First-principles data

compound  symmetry  theory  result
orthorhombic Co₄RhIr  Immm  r2SCAN  electric field gradient (EFG) Vzz at cobalt nuclei 4.09 ×10²¹ V/m²; quadrupole asymmetry parameter for cobalt 0.00; modulus of the cobalt nuclear quadrupole coupling e²Qq/h 41.6 MHz; highest-frequency Co NQR line 8.91 MHz; electric field gradient (EFG) Vzz at rhodium nuclei -2.76 ×10²¹ V/m²; quadrupole asymmetry parameter for rhodium 0.00
monoclinic BiCdS₂Br  C2/m  r2SCAN  electric field gradient (EFG) Vzz at bismuth nuclei -34.0 ×10²¹ V/m²; quadrupole asymmetry parameter for bismuth 0.16; modulus of the bismuth nuclear quadrupole coupling e²Qq/h 347 MHz; highest-frequency Bi NQR line 57.7 MHz; electric field gradient (EFG) Vzz at bromine nuclei -14.4 ×10²¹ V/m²; quadrupole asymmetry parameter for bromine 0.08
tetragonal MgTiAl₂  P4/mmm  r2SCAN  electric field gradient (EFG) Vzz at magnesium nuclei 0.99 ×10²¹ V/m²; quadrupole asymmetry parameter for magnesium 0.00; modulus of the magnesium nuclear quadrupole coupling e²Qq/h 4.78 MHz; highest-frequency Mg NQR line 1.43 MHz; electric field gradient (EFG) Vzz at titanium nuclei 0.25 ×10²¹ V/m²; quadrupole asymmetry parameter for titanium 0.00
CuAu8Ge2  C2/m  r2SCAN  electric field gradient (EFG) Vzz at copper nuclei -4.24 ×10²¹ V/m²; quadrupole asymmetry parameter for copper 0.41; modulus of the copper nuclear quadrupole coupling e²Qq/h 22.6 MHz; highest-frequency Cu NQR line 11.6 MHz; electric field gradient (EFG) Vzz at germanium nuclei 0.71 ×10²¹ V/m²; quadrupole asymmetry parameter for germanium 0.24
monoclinic Cs₃LaDy₂Se₆  C2/m  r²SCAN+rVV10  electric field gradient (EFG) Vzz at lanthanum nuclei 5.35 ×10²¹ V/m²; quadrupole asymmetry parameter for lanthanum 0.07; modulus of the lanthanum nuclear quadrupole coupling e²Qq/h 26.6 MHz; highest-frequency La NQR line 5.71 MHz
monoclinic BaTaF₇  P2₁/c  r2SCAN  electric field gradient (EFG) Vzz at barium nuclei 12.1 ×10²¹ V/m²; quadrupole asymmetry parameter for barium 0.32; modulus of the barium nuclear quadrupole coupling e²Qq/h 68.8 MHz; highest-frequency Ba NQR line 35.0 MHz; electric field gradient (EFG) Vzz at tantalum nuclei -4.88 ×10²¹ V/m²; quadrupole asymmetry parameter for tantalum 0.38
tetragonal TlBa₂CuO₅  P4/mmm  r2SCAN  electric field gradient (EFG) Vzz at copper nuclei -10.1 ×10²¹ V/m²; quadrupole asymmetry parameter for copper 0.00; modulus of the copper nuclear quadrupole coupling e²Qq/h 53.5 MHz; highest-frequency Cu NQR line 26.7 MHz
orthorhombic Ba₂Rh₅Ge₄  Fmmm  r2SCAN  electric field gradient (EFG) Vzz at barium nuclei 13.0 ×10²¹ V/m²; quadrupole asymmetry parameter for barium 0.86; modulus of the barium nuclear quadrupole coupling e²Qq/h 74.4 MHz; highest-frequency Ba NQR line 41.5 MHz; electric field gradient (EFG) Vzz at germanium nuclei -8.73 ×10²¹ V/m²; quadrupole asymmetry parameter for germanium 0.55
orthorhombic YSc₂Te  Cmcm  r²SCAN+rVV10  electric field gradient (EFG) Vzz at tellurium nuclei -7.81 ×10²¹ V/m²; quadrupole asymmetry parameter for tellurium 0.22
monoclinic Ca₂Ag₂Si  C2/c  r2SCAN  electric field gradient (EFG) Vzz at silicon nuclei -0.81 ×10²¹ V/m²; quadrupole asymmetry parameter for silicon 0.09
Zr5GeSb2  I4/mcm  r2SCAN  electric field gradient (EFG) Vzz at germanium nuclei 11.7 ×10²¹ V/m²; quadrupole asymmetry parameter for germanium 0.00; modulus of the germanium nuclear quadrupole coupling e²Qq/h 55.5 MHz; highest-frequency Ge NQR line 9.25 MHz; electric field gradient (EFG) Vzz at antimony nuclei 12.5 ×10²¹ V/m²; quadrupole asymmetry parameter for antimony 0.88
hexagonal Zr₂CoPTe  P6₃/mmc  r2SCAN  electric field gradient (EFG) Vzz at zirconium nuclei -0.99 ×10²¹ V/m²; quadrupole asymmetry parameter for zirconium 0.00; modulus of the zirconium nuclear quadrupole coupling e²Qq/h 4.23 MHz; highest-frequency Zr NQR line 1.27 MHz; electric field gradient (EFG) Vzz at cobalt nuclei -0.70 ×10²¹ V/m²; quadrupole asymmetry parameter for cobalt 0.00